the transition state of the gas-phase protolysis Rh(CH2CHCHCH2)Cp + HCOOH → Rh(CH2CHCHCH2)(HCOO) + CpH (singlet reaction channel) was studied in ωB97X-D3(BJ), where its length of the forming H–C bond equals 1.40 Å and its H–C Mayer bond order (forming bond) equals 0.46. Within ωB97X-D3(BJ), the gas-phase reaction Al(CH3CH(CH3)O)(CH3)2 + Si(OH)(OSiH3)3 → Al(OSi(OSiH3)3)(CH3CH(CH3)O)(CH3) + CH4 (second reactant: a molecular model of a lone silanol; surface modeled: silica) is found to have a length of the newly formed H–C bond in the second product of 1.10 Å and a Mayer bond order between the newly bonded H and C atoms in the second product of 1.00. the product complex of the gas-phase silylation Mo(CH2CHCH2)Cp(CO)2 + SiH4 → Mo(CH2CHCH2)(SiH3)(CO)2 + CpH (singlet) was studied in ωB97X-D3(BJ), where its hydrogen–carbon distance for the bond that the reaction forms equals 1.10 Å and its Mayer bond order of the new H–C bond made by the reaction equals 0.94. the reactant complex of the gas-phase reaction Ru(EtCp)(dmpd) + Si(OH)4 → Ru(OSi(OH)3)(EtCp) + Hdmpd (singlet; second reactant: a molecular model of a silanol, in a model with no Si-H; surface modeled: silica; Hdmpd: 2,4-dimethyl-1,3-pentadiene, dmpd: 2,4-dimethylpentadienyl) was studied in ωB97X-D3(BJ), where its hydrogen–carbon distance for the bond that the reaction forms equals 2.36 Å and its Mayer bond order of the new H–C bond made by the reaction equals 0.00. the transition state of the gas-phase silylation Mo(CH2CHCH2)Cp(CO)2 + SiH4 → Mo(SiH3)Cp(CO)2 + CH3CHCH2 (singlet reaction channel) was studied in ωB97X-D3(BJ), where its length of the forming H–C bond equals 1.58 Å and its H–C Mayer bond order (forming bond) equals 0.23. the transition state of the gas-phase protolysis RhCp(CO)2 + N2H4 → Rh(NH2NH)(CO)2 + CpH (singlet reaction channel) was studied in ωB97X-D3(BJ), where its length of the forming H–C bond equals 1.16 Å and its H–C Mayer bond order (forming bond) equals 0.76. Within ωB97X-D3(BJ), the transition state of the gas-phase protolysis Ru(EtCp)(dmpd) + N2H4 → Ru(NH2NH)(dmpd) + EtCpH (singlet path; EtCpH: 1-ethylcyclopentadiene, dmpd: 2,4-dimethylpentadienyl) is found to have a length of the forming H–C bond of 1.39 Å and a H–C Mayer bond order (forming bond) of 0.53. Within ωB97X-D3(BJ), the pre-reaction complex of the gas-phase protolysis Al(CH₃)₂Cl + HCl → Al(CH₃)Cl₂ + CH₄ (spin singlet) is found to have a hydrogen–carbon distance for the bond that the reaction forms of 3.90 Å and a Mayer bond order of the new H–C bond made by the reaction of 0.00. Within ωB97X-D3(BJ), the transition state of the gas-phase protolysis Zn(C2H5)2 + HCl → Zn(C2H5)Cl + C2H6 (singlet path) is found to have a length of the forming H–C bond of 1.56 Å and a H–C Mayer bond order (forming bond) of 0.23. Within ωB97X-D3(BJ), the product complex of the gas-phase protolysis RuCp2 + CH3OH → Ru(CH3O)Cp + CpH (spin singlet) is found to have a hydrogen–carbon distance for the bond that the reaction forms of 1.10 Å and a Mayer bond order of the new H–C bond made by the reaction of 0.93. the transition state of the gas-phase reaction Hf(CH3O)(MeCp)2(CH3) + Si(OH)(NH2)3 → Hf(OSi(NH2)3)(CH3O)(MeCp)2 + CH4 (singlet path; second reactant: a molecular model of a silanol on nitride; surface modeled: silicon nitride) was studied in ωB97X-D3(BJ), where its length of the forming H–C bond equals 1.53 Å and its H–C Mayer bond order (forming bond) equals 0.32. the transition state of the gas-phase reaction Ru(EtCp)2 + C6H5OH → Ru(OC6H5)(EtCp) + EtCpH (singlet path; second reactant: a molecular model of a phenolic hydroxyl; surface modeled: an oxidised carbon mask, or a resist; EtCpH: 1-ethylcyclopentadiene) was studied in ωB97X-D3(BJ), where its length of the forming H–C bond equals 1.32 Å and its H–C Mayer bond order (forming bond) equals 0.57. the transition state of the gas-phase protolysis Ru(C2H5)Cp(CO)2 + HI → Ru(C2H5)I(CO)2 + CpH (singlet reaction channel) was studied in ωB97X-D3(BJ), where its length of the forming H–C bond equals 1.26 Å and its H–C Mayer bond order (forming bond) equals 0.54. Within ωB97X-D3(BJ), the gas-phase reaction Al(CH3CH(CH3)O)(CH3)2 + SiF(OH)(OSiH3)2 → Al(OSiF(OSiH3)2)(CH3CH(CH3)O)(CH3) + CH4 (second reactant: a molecular model of a silanol beside a fluoride; surface modeled: silica) is found to have a length of the newly formed H–C bond in the second product of 1.10 Å and a Mayer bond order between the newly bonded H and C atoms in the second product of 1.00. Within ωB97X-D3(BJ), the transition state for the gas-phase silylation reaction Rh(CH₂CHCH₂)(CO)₂ + SiH₄ → Rh(SiH₃)(CO)₂ + CH₃CHCH₂ (step 2 of the 2-step path with 2S+1 = 1) is found to have a hydrogen–carbon distance for the bond that the reaction forms of 1.61 Å and a Mayer bond order of the new H–C bond made by the reaction of 0.35. the product complex of the gas-phase protolysis Pt(MeCp)(CH3)3 + HCOOH → Pt(HCOO)(CH3)3 + MeCpH (singlet; MeCpH: 1-methylcyclopentadiene) was studied in ωB97X-D3(BJ), where its hydrogen–carbon distance for the bond that the reaction forms equals 1.10 Å and its Mayer bond order of the new H–C bond made by the reaction equals 0.92. Within ωB97X-D3(BJ), the gas-phase reaction NH3 + Si(CH3)(OSiH3)3 → CH4 + Si(NH2)(OSiH3)3 (second reactant: a molecular model of a methyl; surface modeled: a low-k organosilicate) is found to have a length of the newly formed H–C bond in the first product of 1.10 Å, a BO_Mayer(H–C) of the new bond in product 1 of 1.00, a length of the newly formed Si–N bond in the second product of 1.70 Å, a Mayer bond order between the newly bonded Si and N atoms in the second product of 1.31 and a net charge on the second product's reaction-site silicon from Hirshfeld population analysis of 0.58 e. the gas-phase reaction Ru(C2H5)Cp(CO)2 + Si(OH)4 → Ru(OSi(OH)3)(C2H5)(CO)2 + CpH (second reactant: a molecular model of a silanol, in a model with no Si-H; surface modeled: silica) was studied in ωB97X-D3(BJ), where its length of the newly formed H–C bond in the second product equals 1.11 Å and its Mayer bond order between the newly bonded H and C atoms in the second product equals 0.92. Within ωB97X-D3(BJ), the transition state of the gas-phase protolysis CoCp2 + HI → CoCpI + CpH (quartet path) is found to have a length of the forming H–C bond of 1.88 Å and a H–C Mayer bond order (forming bond) of 0.12. Within ωB97X-D3(BJ), the product complex of the gas-phase protolysis ScCp3 + HI → ScCp2I + CpH (singlet) is found to have a hydrogen–carbon distance for the bond that the reaction forms of 1.10 Å and a Mayer bond order of the new H–C bond made by the reaction of 0.90. Within ωB97X-D3(BJ), the reactant complex of the gas-phase protolysis Al(CH3)3 + CH3OH → Al(CH3O)(CH3)2 + CH4 (singlet) is found to have a hydrogen–carbon distance for the bond that the reaction forms of 2.90 Å and a Mayer bond order of the new H–C bond made by the reaction of 0.00. Within ωB97X-D3(BJ), the transition state of the gas-phase protolysis Mo(CH2CHCH2)Cp(CO)2 + HCl → MoCpCl(CO)2 + CH3CHCH2 (step 2 of the 2-step path with 2S+1 = 1) is found to have a hydrogen–carbon distance for the bond that the reaction forms of 1.16 Å and a Mayer bond order of the new H–C bond made by the reaction of 0.72. the transition state of the gas-phase reaction Al(CH3CH(CH3)O)(CH3)2 + Si(NH2)(OSiH3)3 → Al(NHSi(OSiH3)3)(CH3CH(CH3)O)(CH3) + CH4 (singlet path; second reactant: a molecular model of an amino group on oxide; surface modeled: silicon oxynitride) was studied in ωB97X-D3(BJ), where its length of the forming H–C bond equals 1.46 Å and its H–C Mayer bond order (forming bond) equals 0.41. Within ωB97X-D3(BJ), the proton-transfer transition state of the gas-phase ligand exchange Zn(C₂H₅)₂ + CH₃CH(CH₃)OH → Zn(CH₃CH(CH₃)O)(C₂H₅) + C₂H₆ (singlet reaction channel) is found to have a length of the forming H–C bond of 1.45 Å and a H–C Mayer bond order (forming bond) of 0.44. Within ωB97X-D3(BJ), the gas-phase reaction Ru(C2H5)Cp(CO)2 + Si(OH)(NH2)3 → Ru(OSi(NH2)3)(C2H5)(CO)2 + CpH (second reactant: a molecular model of a silanol on nitride; surface modeled: silicon nitride) is found to have a length of the newly formed H–C bond in the second product of 1.11 Å and a Mayer bond order between the newly bonded H and C atoms in the second product of 0.92. the transition state of the gas-phase protolysis Pt(CH3)2(cod) + HCOOH → Pt(HCOO)(CH3)(cod) + CH4 (singlet path; cod: 1,5-cyclooctadiene) was studied in ωB97X-D3(BJ), where its length of the forming H–C bond equals 1.30 Å and its H–C Mayer bond order (forming bond) equals 0.57. the transition state of the gas-phase silylation Pt(MeCp)(CH3)3 + SiH4 → Pt(SiH3)(CH3)3 + MeCpH (singlet path; MeCpH: 1-methylcyclopentadiene) was studied in ωB97X-D3(BJ), where its length of the forming H–C bond equals 1.57 Å and its H–C Mayer bond order (forming bond) equals 0.36. Within ωB97X-D3(BJ), the reactant complex of the gas-phase protolysis Ir(EtCp)(cod) + CH3OH → Ir(CH3O)(cod) + EtCpH (singlet; EtCpH: 1-ethylcyclopentadiene, cod: 1,5-cyclooctadiene) is found to have a hydrogen–carbon distance for the bond that the reaction forms of 2.90 Å and a Mayer bond order of the new H–C bond made by the reaction of 0.00. Within ωB97X-D3(BJ), the transition state of the gas-phase silylation Ni(CH2CHCH2)Cp + SiH4 → Ni(SiH3)Cp + CH3CHCH2 (singlet reaction channel) is found to have a length of the forming H–C bond of 1.62 Å and a H–C Mayer bond order (forming bond) of 0.26. the transition state of the gas-phase protolysis Ir(EtCp)(cod) + HCl → Ir(cod)Cl + EtCpH (singlet path; EtCpH: 1-ethylcyclopentadiene, cod: 1,5-cyclooctadiene) was studied in ωB97X-D3(BJ), where its length of the forming H–C bond equals 1.20 Å and its H–C Mayer bond order (forming bond) equals 0.68. Within ωB97X-D3(BJ), the transition state of the gas-phase protolysis RhCp(CO)2 + CH3OH → Rh(CH3O)(CO)2 + CpH (singlet reaction channel) is found to have a length of the forming H–C bond of 1.25 Å and a H–C Mayer bond order (forming bond) of 0.64. Within ωB97X-D3(BJ), an intermediate of the gas-phase silylation Rh(cod)Cp + SiH4 → Rh(SiH3)(cod) + CpH (singlet, whose only reacting bonds are the old Rh-C and the new Rh-Si; cod: 1,5-cyclooctadiene) is found to have a hydrogen–carbon distance for the bond that the reaction forms of 2.55 Å and a Mayer bond order of the new H–C bond made by the reaction of 0.00.